Task: estimate the r²SCAN+U result for Ba2FeInO6 [Fm-3m, cubic].
Answer: free-carrier plasma frequency 1.88 eV, v_F,rms 2.63 ×10⁵ m/s, λ × ρ_0 51.1 ×10⁻¹⁶ Ω m² and charge-current spin polarization P_j 63 %

Task: estimate the r2SCAN result for Ti3Nb2 [I4/mmm].
Answer: free-carrier plasma frequency 3.57 eV, v_F,rms 2.75 ×10⁵ m/s, λ × ρ_0 11.6 ×10⁻¹⁶ Ω m², ω_p,min 2.91 eV, max. plasma freq. 3.86 eV and ρλ product along the best axis 10.1 ×10⁻¹⁶ Ω m²

Q: What does r2SCAN give for Ca8Rh2Zn [Cm]?
A: The free-carrier plasma frequency is 2.33 eV, the v_F,rms is 3.38 ×10⁵ m/s, the λ × ρ_0 is 32.6 ×10⁻¹⁶ Ω m², the ω_p,min is 2.29 eV, the max. plasma freq. is 2.38 eV and the ρλ product along the best axis is 30.6 ×10⁻¹⁶ Ω m².

Experimentally, TiSi2 (Fddd) has a plasma energy of 4.2 eV (optical).
Task: estimate the r2SCAN result for C54 titanium disilicide.
Answer: free-carrier plasma frequency 5.32 eV, v_F,rms 6.53 ×10⁵ m/s, λ × ρ_0 12.1 ×10⁻¹⁶ Ω m², ω_p,min 5.12 eV, max. plasma freq. 5.45 eV and ρλ product along the best axis 10.8 ×10⁻¹⁶ Ω m²

Task: estimate the r2SCAN result for MoRh4Pt7 [P-1, triclinic].
Answer: free-carrier plasma frequency 4.57 eV, v_F,rms 3.05 ×10⁵ m/s, λ × ρ_0 7.94 ×10⁻¹⁶ Ω m², ω_p,min 3.98 eV, max. plasma freq. 5.41 eV and ρλ product along the best axis 6.03 ×10⁻¹⁶ Ω m²

Task: estimate the r²SCAN+rVV10 result for La6AgTe5 [C2/m, monoclinic].
Answer: free-carrier plasma frequency 2.02 eV, v_F,rms 2.95 ×10⁵ m/s, λ × ρ_0 38.6 ×10⁻¹⁶ Ω m², ω_p,min 1.88 eV, max. plasma freq. 2.14 eV and ρλ product along the best axis 34.1 ×10⁻¹⁶ Ω m²

Q: What does r2SCAN give for Y2Ir2Ga3 [C2/m, monoclinic]?
A: The free-carrier plasma frequency is 4.11 eV, the v_F,rms is 5.23 ×10⁵ m/s, the λ × ρ_0 is 16.4 ×10⁻¹⁶ Ω m², the ω_p,min is 3.54 eV, the max. plasma freq. is 4.62 eV and the ρλ product along the best axis is 14.3 ×10⁻¹⁶ Ω m².

Task: estimate the r2SCAN result for HfNiPtZn [I-4m2, tetragonal].
Answer: free-carrier plasma frequency 2.39 eV, v_F,rms 3.35 ×10⁵ m/s, λ × ρ_0 33.7 ×10⁻¹⁶ Ω m², ω_p,min 1.67 eV, max. plasma freq. 2.68 eV and ρλ product along the best axis 28.5 ×10⁻¹⁶ Ω m²

Task: estimate the r2SCAN result for Cu2AuZn5 [Fmmm, orthorhombic].
Answer: free-carrier plasma frequency 8.51 eV, v_F,rms 13.0 ×10⁵ m/s, λ × ρ_0 9.15 ×10⁻¹⁶ Ω m², ω_p,min 8.26 eV, max. plasma freq. 8.70 eV and ρλ product along the best axis 9.05 ×10⁻¹⁶ Ω m²

Task: estimate the r2SCAN result for Sr3Au2Zn4 [C2/m, monoclinic].
Answer: free-carrier plasma frequency 4.81 eV, v_F,rms 5.99 ×10⁵ m/s, λ × ρ_0 14.3 ×10⁻¹⁶ Ω m², ω_p,min 4.07 eV, max. plasma freq. 5.47 eV and ρλ product along the best axis 11.2 ×10⁻¹⁶ Ω m²

Q: What does r2SCAN give for La2NSe [R3m, rhombohedral]?
A: The free-carrier plasma frequency is 1.72 eV, the v_F,rms is 3.19 ×10⁵ m/s, the λ × ρ_0 is 54.6 ×10⁻¹⁶ Ω m², the ω_p,min is 1.30 eV, the max. plasma freq. is 1.90 eV and the ρλ product along the best axis is 45.1 ×10⁻¹⁶ Ω m².

Q: What does r2SCAN give for SrMgAu5 [I-4m2, tetragonal]?
A: The free-carrier plasma frequency is 4.80 eV, the v_F,rms is 7.39 ×10⁵ m/s, the λ × ρ_0 is 16.7 ×10⁻¹⁶ Ω m², the ω_p,min is 4.42 eV, the max. plasma freq. is 4.99 eV and the ρλ product along the best axis is 16.2 ×10⁻¹⁶ Ω m².